{"formula": "K2SrSi2O6", "sg": "C2/m", "xc": "r²SCAN", "calculated density [g/cc]": 2.92, "cohesive energy [eV/atom]": 5.52}
{"formula": "rock-salt CaO", "sg": "Fm-3m", "xc": "DD-r2SCANH", "calculated band gap Eg [eV]": 6.7, "observed": "band gap 6.9 eV (direct, from optical data)"}
{"formula": "LaSmYMgO5Cl", "sg": "P21/c", "xc": "a learned potential, on slabs that it relaxed and DFT didn't", "average surface energy of the equilibrium crystal shape from slabs relaxed with a machine-learned potential rather than DFT [J m⁻²]": 0.57, "surface area share of the dominant form in the equilibrium morphology (slabs relaxed by ML potential, not DFT) [%]": 66, "Wulff shape flatness (MLIP-relaxed slabs, no DFT relaxation)": 3.71, "Wulff shape elongation (MLIP-relaxed slabs, no DFT relaxation)": 1.06, "sphericity of the equilibrium crystal shape from slabs relaxed with a machine-learning potential rather than DFT": 0.67}
{"formula": "Sr₂HfGeO₆", "sg": "Fm3̄m, #225", "xc": "r²SCAN", "magnetic moment per atom [μ_B/atom]": 0.0}
{"formula": "trirutile Fe₂TeO₆", "case": "neutral O monovacancy (V_{O}), μ_O at the O-rich limit", "xc": "r2SCAN+rVV10", "E_f [eV]": 2.7}
{"formula": "γ-Li₃VO₄", "xc": "r2SCAN+U", "ΔHf [eV/atom]": -2.5}
{"formula": "NiSn₄", "sg": "I4₁/amd, #141", "xc": "r²SCAN", "ΔHf [eV/atom]": 0.0}
{"formula": "TlFeO3", "sg": "Pnma", "xc": "r2SCAN+U", "calculated density [g/cc]": 8.94, "decomposition energy (negative if stable) [meV/atom]": 30}